Calculated properties

Formula & Symmetry & Case & Theory & Remark & Principal HFCC A(⁷⁵As), smallest in magnitude [MHz] & Principal HFCC A(⁷⁵As), intermediate in magnitude [MHz] & Principal HFCC A(⁷⁵As), greatest in magnitude [MHz] \\
\hline
zinc-blende GaAs & F$\bar{4}$3m, No. 216 & silicon–oxygen defect pair (Si$_{Ga}$–O$_{As}$), charge +1, spin 1/2, about C1 symmetry, nucleus: As with 4 Ga at 2.44 to 2.46 Å, 2.46 Å from the atom with the most spin & HSE06 & this charge is never the stable one; the isotropic part lacks core polarization; in a test radical the isotropic part was over 25% off the all-electron value & 64.8 & 69.4 & 116 \\